Simulation summary

At the optB88-vdW//rev-vdW-DF2 level, H loss from Si$_{2}$H$_{6}$* to give SiH$_{3}$SiH$_{2}$* and H* on the Si-terminated (210) facet of TiSi (axis convention b < c < a) (remark: the same calculation in rev-vdW-DF2 missed its lab check; the barrier may be far too high, as the path may not begin at the reactant's lowest pose; no saddle, as the path falls straight to the products) shows a top of the proposed energy profile, with the gas-phase reactant as the zero of energy of -1.36 eV. According to r2SCAN + defect scattering theory, the F$_{i}$–V$_{Cu}$ center in CuAl$_{2}$ [I4/mcm, no. 140] (remark: not checked against measurements; only metastable, as the same atoms are lower as a pair) has a Tr(Δρ$_{0}$)/(3c) (c → 0) of 8.01 μΩ cm per at.%, a dρ_0,a/dc (c → 0) of 8.32 μΩ cm per at.% and an out-of-plane (c-axis) residual resistivity per at.%, dilute limit of 7.40 μΩ cm per at.%. According to r2SCAN+rVV10, an N atom (bonded to 2 C and Zr) of intact adsorbed ZrCp(NMe2)3 on hydroxyl-covered monoclinic ZrO$_{2}$(-111) with a bridging OH density of 4.5 × 10¹⁴ cm⁻² (coverage = 0.75/nm2) (remark: partly dissociated, with a bond stretched by over 18%; a bond of the surface opens) has a bond length d(N-C) of 1.45 Å, a bond length d(N-Zr) of 2.13 Å and a height relative to the topmost heavy atom of the surface before adsorption of 3.4 Å. According to HSE06-D3(BJ) on r2SCAN+rVV10 geometries, a bilayer of H-WSTe (S-W-Te from the bottom) on H-WSTe (Te-W-S from the bottom) in AbA CbC stacking (site order: bottom to top, uppercase = anion) (remark: not checked against measurements; sensitive to the layer spacing, which this method didn't relax) has a total energy referenced to the AbA BaB-stacked structure of -10.24 meV per unit cell. According to TASK, O interstitial near the amorphous Al$_{2}$O$_{3}$/amorphous InGaZnO$_{4}$ interface (0.9 Å from interface 2 in a-Al$_{2}$O$_{3}$, bonded to 2 O for q = +2 and to 3 Al for q = -2) (remark: one site in one model; not converged with the cell's size; the same calculation in HSE06 missed its lab check) has a U_eff (q = -1) of -0.25 eV. At the ωB97X-D3(BJ) level, the gas-phase oxidative insertion of Rh(Me-amd)(CO)$_{2}$ into HI to form RhH(Me-amd)I(CO)$_{2}$ (Me-amd: N,N'-dimethylacetamidinate) shows an entropy of activation at 298 K and 1 bar (singlet pathway, from separated reactants) of -157.0 J/(mol K) and a ZPE contribution to ΔH‡ relative to the separated reactants on the singlet surface of 3.9 kJ/mol. At the DFT-PBEsol level, the band of the bend of OH bonded to Hf and Si (one mode per cell) at the reacting site after the step O-HfCl3* + HCOOH → O-HfCl2(O2CH)* + HCl (earlier: HfCl4 binds at O-H and loses Cl as HCl) on α-cristobalite SiO2(101) with 4.9 single silanols per nm² (1.6 nm² cell) (remark: not checked against measurements; another conformer than in r2SCAN+rVV10; the product may have lower forms; rough, from few k-points) shows an I$_{IR}$ per cell (in-plane, x + y) of 130 km/mol. At the DFT-r2SCAN level, the point defect Rh$_{Si}$ in 4H-SiC (4H polytype, +1 charge state, Si site with 4 C neighbors at 1.89–1.90 Å) (remark: such values missed their lab check; the frozen core may make Si's shifts 10 to 20% too large) shows an average change in silicon 2p binding energy from its perfect-crystal value for 11 atoms 3.1 Å from the defect center (initial-state approximation) of 0.39 eV. At the r2SCAN+rVV10 level, the reaction Sc-O + HF → Sc-F + H-O of one molecule with one Sc-O bond in amorphous Sc2O3 (at one 2.18 Å bond picked for a low transition state, with the attacked Sc bonded to 7 O, and the leaving O to 4 Sc at angles of 98°, 104° and 143° to the bond) (remark: this method missed its lab check on reaction energies; a learned potential made the glass; other bonds change too; the search is unsure in glasses with a metal; the molecule falls apart with no barrier; the attacked bond doesn't fully break) shows an energy of the product minus that of the free molecule plus the empty glass of -1.31 eV. At the r2SCAN+rVV10 level, the etch step (*C)2(*CH)CH + HF(g) → (*C)2CHF + *CH2 (HF breaking the C-C dimer bond) on diamond(100)-(2×1), with one H on each dimer atom (1.01 nm² supercell) shows a C-F distance at the transition state (a bond that the reaction forms) of 2.31 Å, a C-H distance at the transition state (a bond that the reaction forms) of 1.14 Å, a fluorine–hydrogen separation in the transition state for the bond that breaks of 1.71 Å, a TS bond distance of the C–C bond cleaved in the reaction of 2.49 Å and a lower bound on the magnitude of the TS imaginary frequency of 220 cm⁻¹. According to DD-PBE0 on HSE06 geometries, Sc on Hf's site next to Ta on Hf's site in HfZrO4 [Pc] (polar orthorhombic phase, Hf and Zr in alternate (001) planes, charge -1, spin 1/2, about C1 symmetry, nucleus: O with 1 Ta at 2.05 Å, 2 Zr at 2.10 to 2.20 Å and 1 Sc at 2.39 Å, 2.05 Å from the atom with the most spin) has an isotropic ¹⁷O hyperfine constant A$_{iso}$ of 2.54 MHz, a uniaxial hyperfine constant b of the oxygen-17 nucleus (A∥ = a + 2b) of -2.54 MHz, an e²qQ/h for ¹⁷O of -1.32 MHz and a site spin magnetisation (Voronoi-cell integration) of 0.024 electrons. At the rev-vdW-DF2//r2SCAN+rVV10 level, adsorbed MoF$_{6}$ on a bare β-Si$_{3}$N$_{4}$ (0001) surface (molecularly adsorbed at 0.67 per nm²) (remark: not checked against measurements; partly dissociated, with a bond stretched by over 18%; the gap nearly closes, so it's sensitive to the cell and method; the surface is metastable, as it has a lower form; at best metastable, as a reacted form is lower in r2SCAN+rVV10) shows an E$_{ads}$ (negative for stable adsorption) of -1.50 eV.